| Crystal | Method | Remark | Adsorption energy from the free atom, once it has entered or rearranged the surface [eV] |
|---|---|---|---|
| adsorbed Ir monomer on Cu(110) stretched biaxially by 3% | r2SCAN+rVV10 | this method missed its lab check on metal adatoms; one such structure, met by chance | -6.273 |